{"compound": "TiMoN2", "space_group": "P-3m1", "method": "PBE", "lattice parameter along the a axis [Å]": 2.865, "lattice constant c [Å]": 5.571, "calculated density [g/cc]": 7.205, "average nearest-neighbour interatomic distance [Å]": 2.148, "shortest bond length from N to its first coordination sphere [Å]": 2.133, "longest N bond length in the first coordination shell [Å]": 2.193}
{"compound": "SnGeSb4S8", "space_group": "Cm", "method": "revTPSS", "remark": "doubtful: it includes the strain energy of another functional's geometry", "E_f [eV/atom]": -0.23}
{"compound": "MnFePd3Ni3", "space_group": "P-4m2", "system": "-0.5% uniaxial strain along [110]", "method": "PBE", "magnetization M [μB per atom]": 1.21}
{"compound": "Ir2NbMoO8", "space_group": "Pm", "method": "r2SCAN", "remark": "doubtful: it includes the strain energy of another functional's geometry", "E_f [eV/atom]": -1.68}